Computed values

crystal, case, functional, remark, result
reaction [Hf(OH)4(H2O)2] + C5H9NO2 ⇌ [Hf(C5H9NO2)(OH)4(H2O)] + H2O in aqueous solution, "ligand, in any protonation state: L-prolinate", LC-ωPBE-D3(BJ)/SMD//B3LYP-D4 with no outer waters, "not checked against measurements, and ωB97M-V/SMD's mean absolute error on binding constants is 9.3 log units", log K at 25 °C 3.2
the aqueous equilibrium [Ge(OH)6]²⁻ + C7H6O3 ⇌ [Ge(C7H4O3)(OH)4]²⁻ + 2 H2O, "ligand, in any protonation state: salicylate", r²SCAN-D4/SMD//B3LYP-D4 with 12 explicit outer waters, "not checked against measurements, and ωB97M-V/SMD's mean absolute error on binding constants is 2.5 log units", log K at 25 °C 10.9
the aqueous equilibrium [Ge(OH)5]⁻ + C6H6O ⇌ [Ge(C6H5O)(OH)4]⁻ + H2O, "ligand, in any protonation state: phenolate", ωB97M-V/C-PCM//B3LYP-D4 with no outer waters, "not checked against measurements, and ωB97M-V/SMD's mean absolute error on binding constants is 9.3 log units", log K at 25 °C 0.8
formation of [Hf(C6H4NO2)(OH)(H2O)5]²⁺ from [Hf(OH)2(H2O)6]²⁺ and C6H5NO2 with release of 2 H2O in aqueous solution, "ligand, in any protonation state: picolinate", PBE0-D3(BJ)/SMD//B3LYP-D4 with 12 explicit outer waters, "not checked against measurements, and ωB97M-V/SMD's mean absolute error on binding constants is 2.5 log units", log K at 25 °C 7.7
reaction [Ge(OH)4] + C9H7NO ⇌ [Ge(C9H6NO)(OH)3] + H2O in aqueous solution, "ligand, in any protonation state: 8-hydroxyquinolinate", ωB97M-V/C-PCM//B3LYP-D4 with no outer waters, "not checked against measurements, and ωB97M-V/SMD's mean absolute error on binding constants is 9.3 log units", log K at 25 °C 1.8
reaction [Mo(OH)4(H2O)2] + C2H4O2 ⇌ [Mo(C2H3O2)(OH)3(H2O)2] + H2O in aqueous solution, "ligand, in any protonation state: acetate", PBE0-D3(BJ)/SMD//B3LYP-D4 with 12 explicit outer waters, "not checked against measurements, and ωB97M-V/SMD's mean absolute error on binding constants is 2.5 log units", log K at 25 °C 2.1
reaction [Zr(OH)4(H2O)2] + C8H6O4 ⇌ [Zr(C8H4O4)(OH)2(H2O)3] + H2O in aqueous solution, "ligand, in any protonation state: phthalate", ωB97M-V/SMD//B3LYP-D4 with no outer waters, "not checked against measurements, and ωB97M-V/SMD's mean absolute error on binding constants is 9.3 log units", log K at 25 °C 7.9; standard reaction Gibbs energy at 25 °C -45.3 kJ mol⁻¹
the aqueous equilibrium [Hf(C5H7O2)(OH)(H2O)4]²⁺ + C5H8O2 ⇌ [Hf(C5H7O2)2(H2O)4]²⁺ + H2O, "ligand, in any protonation state: acetylacetonate", ωB97M-V/SMD//B3LYP-D4 with no outer waters, "not checked against measurements, and ωB97M-V/SMD's mean absolute error on binding constants is 9.3 log units", log K at 25 °C 5.5; standard reaction Gibbs energy at 25 °C -31.6 kJ mol⁻¹